Simulation summary

crystal	space group	case	theory	remark	defect formation energy [eV]
Ge3Si3N8	P-6	neutral Si vacancy, 28-atom cell, from the pure elements	GGA-PBEsol	doubtful	11.84
PbGeSi₄	P3m1, No. 156	neutral silicon vacancy (site 2 of 4), 24-atom host supercell, chemical potentials taken from the elemental phases	DFT-LDA	doubtful: it includes the strain energy of another functional's geometry	0.42
SnCSi₆	R3m, No. 160	neutral tin vacancy, 32-atom host supercell, chemical potentials taken from the elemental phases	PET-MAD-S 1.6 (machine-learned potential)	-	1.78
LaMnSi2	Cmcm	neutral La vacancy, 32-atom cell, from the pure elements	vdW-DF	doubtful: it includes the strain energy of another functional's geometry	3.55
Na2Zn2AsSb	P4mm	neutral Na interstitial, 24-atom cell, from the pure elements	PET-OMat-S (machine-learned potential)	-	0.91
Ca₆O₄SeS	P3̄m1, No. 164	neutral oxygen vacancy (site 2 of 2), 36-atom host supercell, chemical potentials taken from the elemental phases	GGA-PBEsol	-	6.43
Sc₂CSe	R3m, No. 160	neutral scandium vacancy (7-fold site), 28-atom host supercell, chemical potentials taken from the elemental phases	GGA-PBEsol	doubtful: it includes the strain energy of another functional's geometry	5.47
TaWS₂Se₂	P3m1, No. 156	neutral tungsten vacancy, 24-atom host supercell, chemical potentials taken from the elemental phases	vdW-DF-C09	doubtful: it includes the strain energy of another functional's geometry	5.01
ordered Sn₀.₅Si₀.₅O₂	Cmmm, No. 65	neutral lithium interstitial, 24-atom host supercell, chemical potentials taken from the elemental phases	MS2	doubtful: it includes the strain energy of another functional's geometry	0.89
alpha-SnO	P4/nmm	neutral Li interstitial, under -0.75% of biaxial strain in the (001) plane, 32-atom cell, O-rich	optB88-vdW	doubtful: it includes the strain energy of another functional's geometry	0.19
monoclinic zirconia	-	neutral zirconium vacancy, Zr-rich case, periodic cell with 24 atoms	PET-OMat-S+D3(BJ) (machine-learned potential)	-	16.50
SnMgSTe	R3m, No. 160	neutral sulfur-on-tellurium antisite defect, 28-atom host supercell, chemical potentials taken from the elemental phases	SevenNet-l3i5 (machine-learned potential)	doubtful: it includes the strain energy of another functional's geometry	-0.55